an α-In2Se3-type monolayer of GaInSeTe2 (Te-Ga-Se-In-Te from the bottom), the polar form is the one with its fourfold metal below, in a form with sixfold metals and the middle anion centred (AbCaB), on the polar form's lattice / DFT-PBEsol (remark: not checked against measurements; the gap closes away from the polar form, so it's sensitive to the k-mesh) / energy relative to the polar form 620.26 meV per 5-atom cell
monolayer α-In2Se3-type Ga2SeTe2 whose planes run Se, Ga, Te, Ga, Te from the bottom, reversed polarity (4-fold metal at top), cell clamped to the polar one (4-fold metal at bottom) / HSE06 on r²SCAN+rVV10 geometries (remark: not checked against measurements; the polar form is unstable) / energy relative to the polar form 36.00 meV per 5-atom cell / electrostatic potential step (vacuum above minus below) 1.382 V
an α-In2Se3-type monolayer of Al2S2Se (S-Al-S-Al-Se from the bottom), the polar form is the one with its fourfold metal below, in a form with sixfold metals and the middle anion centred (AbCaB), on the polar form's lattice / DFT-r2SCAN (remark: not checked against measurements) / energy relative to the polar form 422.68 meV per 5-atom cell